First-principles data

Calculations on Zn₂Cd₂S₃Te in R3m with PBE0 yield a calculated E_gap of 1.2 eV.